Calculated properties

1. the gas-phase dissociative ionization e⁻ + MoClBr4 → MoClBr3⁺ + Br + 2 e⁻: CCSD(T)//ωB97X-D3(BJ) (remark: not checked against measurements; some of this molecule's thresholds have a large triples correction) thermochemical threshold energy at 0 K 9.73 eV